DFT results

Formula, Space group, Case, Functional, Result
ordered InP₀.₅As₀.₅, Pmm2, +3% biaxial strain in the (001) plane, PET-OMAD-S (machine-learned potential), energy difference ΔE with respect to the unstrained lattice 10.66 meV/atom; average in-plane stress (σxx + σyy)/2 (tensile > 0) 2.032 GPa
FeAu7, I4/mmm, -1% uniaxial strain along [110], PET-OMat-S (machine-learned potential), energy difference ΔE with respect to the unstrained lattice 0.139 meV/atom; uniaxial stress σ (positive in tension) -0.224 GPa
ordered CdS₀.₅Se₀.₅, R-3m, -1.6% biaxial strain in the (0001) plane, GGA-PBE, energy difference ΔE with respect to the unstrained lattice 4.052 meV/atom; average in-plane stress (σxx + σyy)/2 (tensile > 0) -1.831 GPa
CrTi₂TaC₄, Cmmm, +2% uniaxial strain along [001], MACE-MPA-0 (machine-learned potential), energy difference ΔE with respect to the unstrained lattice 5.373 meV/atom; uniaxial stress σ (positive in tension) 8.637 GPa
orthorhombic MgGeN₂, Pna2₁, "-3% biaxial strain in the (001) plane, other dimensions held", PBE+D3(BJ), energy difference ΔE with respect to the unstrained lattice 26.55 meV/atom; average in-plane stress (σxx + σyy)/2 (tensile > 0) -12.60 GPa
HfWO₅, Pmm2, "+2% biaxial strain in the (001) plane, other dimensions held", GGA-PBEsol, energy difference ΔE with respect to the unstrained lattice 15.50 meV/atom; average in-plane stress (σxx + σyy)/2 (tensile > 0) 8.822 GPa
L12 TaCo3, Pm-3m, -3% biaxial strain in the (111) plane, EAM (force field), energy difference ΔE with respect to the unstrained lattice 31.61 meV/atom; average in-plane stress (σxx + σyy)/2 (tensile > 0) -14.54 GPa
TiCl₄, P2/c, "-2.4% biaxial strain in the (001) plane, other dimensions held", PBE+D3(BJ), energy difference ΔE with respect to the unstrained lattice 3.950 meV/atom; average in-plane stress (σxx + σyy)/2 (tensile > 0) -0.841 GPa
ZnSiN₂, P3m1, +1.2% biaxial strain in the (0001) plane, AM05, energy difference ΔE with respect to the unstrained lattice 3.168 meV/atom; average in-plane stress (σxx + σyy)/2 (tensile > 0) 4.585 GPa
InAlPAs, Pmm2, "+1.5% biaxial strain in the (001) plane, other dimensions held", MACE-MPA-0 (machine-learned potential), energy difference ΔE with respect to the unstrained lattice 5.360 meV/atom; average in-plane stress (σxx + σyy)/2 (tensile > 0) 2.234 GPa
Ga₃P₂As, P3m1, "+2.25% uniaxial strain along [0001], other dimensions held", GGA-PBEsol, energy difference ΔE with respect to the unstrained lattice 5.191 meV/atom; uniaxial stress σ (positive in tension) 3.477 GPa
monoclinic BaBiO₃, C2/m, +2.25% shear strain between [100] and [010], PET-OMat-S (machine-learned potential), energy difference ΔE with respect to the unstrained lattice 0.965 meV/atom; shear stress σs 0.857 GPa
CoAsP, P21, -2.4% biaxial strain in the (001) plane, GGA-PBE, energy difference ΔE with respect to the unstrained lattice 18.88 meV/atom
NbTiMoN₃, Amm2, +0.8% biaxial strain in the (001) plane, PET-OMat-S (machine-learned potential), energy difference ΔE with respect to the unstrained lattice 2.797 meV/atom; average in-plane stress (σxx + σyy)/2 (tensile > 0) 5.447 GPa
RbAlSiO4, P63, +1.5% uniaxial strain along [11-20], GGA-PBE, energy difference ΔE with respect to the unstrained lattice 0.877 meV/atom; uniaxial stress σ (positive in tension) 1.373 GPa
H₂O, P4₂nm, +2.4% uniaxial strain along [001], LDA, energy difference ΔE with respect to the unstrained lattice 0.320 meV/atom; uniaxial stress σ (positive in tension) 0.905 GPa